First-principles data

Formula & Symmetry & System & Method & Remark & Result & observed \\
\hline
YV0.25Mn0.75O3 & Pnma & random alloy & r²SCAN+U & - & mixing energy 3.5 meV/atom; interaction parameter 0.094 eV per shared site; net spin moment 0.70 μB/atom; density 5.59 g/cm³; volume above Vegard's law -0.1 % & - \\
YTi$_{0.25}$Fe$_{0.75}$O$_{3}$ & Pnma & random solid solution & r²SCAN+U & - & formation energy -3.08 eV per atom & - \\
cubic GaMo$_{4}$Se$_{8}$(111) surface & - & terminated by Mo over 3 Se, from the bulk band edges & r²SCAN & - & electron affinity 3.41 eV & - \\
ZnO & P63mc & (21-30) surface, ending in ZnO over Zn2O2, from the bulk band edges & HSE & - & ionization energy 6.95 eV & ZnO (zincite, P63mc): ionisation energy = 7.8 eV (film, nanostructure, nanocrystalline coating, surface not cleaned in vacuum, XPS valence band edge) \\
AuVO4 & Cc & - & r²SCAN+rVV10 & - & layer electron affinity 5.81 eV; layer thickness between outermost nuclei 3.83 Å; layer spacing in the crystal 5.31 Å; shortest contact between layers 2.72 Å & - \\
HgBeTe2 & I-42d & (102) surface, ending in Te over Hg2Be2Te2 & r²SCAN+rVV10 & - & outer atoms move out from slab middle (Te) 0.20 Å & - \\
wurtzite AlN & P6$_{3}$mc & substitutional Zn impurity at the Al site paired with a substitutional Li impurity at the Al site & PBE0 & - & transition level above valence band (+1/0) 0.68 eV; transition level above valence band (0/-1) 1.29 eV; transition level above valence band (-1/-2) 2.04 eV; transition level above valence band (-2/-3) 3.10 eV & - \\
Magnéli phase V$_{3}$O$_{5}$(001) surface & P2/c & terminated by 2 O over 2 V, O, O, 2 V, O, O, 2 V, 2 O, 2 O, 2 O, 2 V and 2 O, from the bulk band edges & r²SCAN+U & - & ionization energy 4.75 eV & - \\
BaMg$_{2}$Sb$_{2}$ & P-3m1 & Mg-site vacancy & r²SCAN+rVV10 with HSE06 band edges & - & unpaired electrons (charge -1) 1; unpaired electrons (charge -2) 0.00 & - \\
Be(H2PO2)2 & P41212 & (001) surface, ending in H over P, from the bulk band edges & r²SCAN+rVV10 & - & electron affinity 0.12 eV & - \\
CuAl(S$_{0.893}$Se$_{0.107}$)$_{2}$ & I-42d & random solid solution & HSE & - & calculated band gap with spin-orbit coupling 3.02 eV; calculated gap bowing 0.41 eV & - \\
SrMg2As2 & P-3m1 & Li on Mg's site & HSE & - & transition level above valence band (0/-1) 0.05 eV; transition level below conduction band (0/-1) 1.90 eV & - \\
Fe$_{6}$Ga$_{5}$(110) surface & C2/m & terminated by a half-occupied layer of Ga over FeGa & r²SCAN & - & work function 4.38 eV & - \\
GaAl$_{2}$As$_{3}$(33-1) surface & Cc & terminated by GaAl$_{2}$As$_{3}$ over GaAl$_{2}$As$_{3}$, from the bulk band edges & HSE & - & electron affinity 3.57 eV & - \\
rhombohedral AgBiSe$_{2}$ & - & Ag interstitial & r²SCAN with HSE06 band edges & - & transition level above valence band (+1/0) 0.72 eV; transition level below conduction band (+1/0) 0.00 eV & - \\
LaTi$_{2}$Ir$_{2}$(101) surface & I4/mmm & terminated by a half-occupied layer of La over Ti & r²SCAN & - & outer atoms move out from slab middle (La) -0.36 Å & - \\
tetragonal SrTiO$_{3}$ & - & Co hopping between interstitial positions, +3 charge state, unpaired electrons: 2 & HSE & If the spin changes on the way, to 4 unpaired electrons, the barrier in HSE06 could be as low as 1.76 eV; this method missed its lab check & migration barrier (in all three dimensions) 1.92 eV & - \\
FeSbS & P2$_{1}$/c & substitutional F impurity at the S site & r²SCAN with HSE06 band edges & further charges may be stable & zero phonon line (electron capture at charge +1) 0.88 eV; relaxation energy (electron capture at charge +1) 0.17 eV; mean phonon energy (electron capture at charge +1) 34 meV; lower bound on the Huang Rhys factor (electron capture at charge +1) 4.9; classical barrier to nonradiative capture (electron capture at charge +1) 0.76 eV; emission peak if radiative (electron capture at charge +1) 0.72 eV & - \\
Ga2VMoO6 & C2/c & (110) surface, ending in O over V & r²SCAN+U & - & calculated gap at face 0.96 eV & - \\
InTa0.35Nb0.65O4 & P2/c & random alloy & HSE & - & calculated band gap 4.91 eV & - \\
YVF7 & P21/c & neutral F vacancy, site 4e at 0.04 0.74 0.95, F-rich & r²SCAN+U & - & formation energy 3.55 eV & - \\
zincblende SiGe & - & Si-site vacancy paired with a substitutional C impurity at the Si site, atomically ordered alloy & HSE & C_Si–v_Si can rearrange into a lower defect; shallow levels aren't counted & highest stable charge 1 e & - \\
SrCa(CO3)2 & Pmc21 & interstitial O, in the growth that favours it most & r²SCAN with HSE06 band edges & - & formation energy with Fermi level in mid gap 1.37 eV & - \\
YAB (YAl3(BO3)4) & R32 & (11-23) surface, ending in 2 O (out of 3 O) over B, Al (out of Al2BO), half a plane of O, half a plane of O, Al, half a plane of B, O (out of YO), half a plane of O and 3 O, from the bulk band edges & HSE & - & ionization energy 8.61 eV & - \\